Within LDA (VWN), Ga3PtMg (space group I4mm) is found to have a density of states within about 0.2 eV of the Fermi level of 0.340 states/eV per atom.

Within LDA, WOF3 (space group Cmcm) (+2.4% biaxial strain in the (100) plane) is found to have a density of states within about 0.2 eV of the Fermi level of 0.869 states/eV per atom.

Within optB86b-vdW, C54-TiSi2 (-2.4% axial strain in the [100] direction) is found to have a density of states within about 0.2 eV of the Fermi level of 0.376 states/eV per atom.

Within HSE, CrSc5 (space group Cmmm) (remark: not the ground state) is found to have a density of states within about 0.2 eV of the Fermi level of 0.679 states/eV per atom, a spin polarisation near the Fermi level of 9.49 % and a largest spin moment on one atom of 3.927 μB.